DFT results

PaHg (P-6m2); r2SCAN; per-atom electron population of the occupied Pa(6d) states 3.3; centroid of the occupied Pa 6d PDOS (E_F = 0) -1.94 eV; per-atom electron population of the occupied Pa(5f) states 1.6; centroid of the occupied Pa 5f PDOS (E_F = 0) -0.87 eV; per-atom electron population of the occupied Hg(5d) states 9.9; centroid of the occupied Hg 5d PDOS (E_F = 0) -7.58 eV